DFT results

r²SCAN predicts that tetragonal GaNbRh2 in I4/mmm, No. 139 has a density of states at the Fermi level of 0.35 per eV per atom.